Simulation summary

Calculations on intermetallic Ca2LaLu (P4mm) with r²SCAN yield a crystal density of 4.308 g/cc, an average nearest-neighbor distance ⟨dNN⟩ of 3.613 angstrom, a unit-cell parameter a of 3.831 angstrom, a cell parameter along the c axis of 10.35 angstrom and a mean distance d_avg of the 12 nearest atoms from the Lu site of 3.658 angstrom.